DFT results

With r2SCAN+rVV10, we obtain for a sheet of Sb4SSe2Te3 [Cm] (1 layer) (remark: doubtful) an ionization potential of 5.00 eV.
With HSE06@PBE, we obtain for a (010)-oriented surface of Al3PAs2 [No. 9] (11.9 Å film) an ionization potential of 5.85 eV.
Calculations on a (11-20)-oriented surface of Ga2AlSbAs2 [No. 156] (6.2 Å film) with LDA yield an ionization potential of 5.07 eV.
With PBE0@PBE, we obtain for a (11-20)-oriented surface of MgZnTe2 [No. 160] (8.8 Å film) an ionization potential of 6.40 eV.
With r2SCAN, we obtain for a (11-20)-oriented surface of InGa4As4Sb [No. 160] (4.1 Å film) an ionization potential of 5.32 eV.
With PBEsol, we obtain for a (100)-oriented surface of Al3P2As [No. 44] (7.8 Å film) an ionization potential of 5.65 eV.
With LDA, we obtain for a sheet of Sn2AsPCl2 [No. 6] (2 layers) (remark: doubtful) an ionization potential of 4.74 eV.
With LAK, we obtain for the (001) surface of LiAlO2 [P41212] (9.4 Å film) an ionization potential of 6.69 eV.
With PBE, we obtain for a (100)-oriented surface of Cu2CdTiS4 [No. 121] (13.6 Å film) an ionization potential of 6.22 eV.
With PBEsol, we obtain for a (11-20)-oriented surface of CdZnSSe [No. 156] (6.1 Å film) an ionization potential of 5.99 eV.
With HSE06@PBE, we obtain for a sheet of W2S3Se [Pm] (2 layers) (remark: doubtful) an ionization potential of 4.96 eV.
Calculations on a sheet of CdMnBrCl3 with PBE (remark: doubtful) yield an ionization potential of 6.20 eV.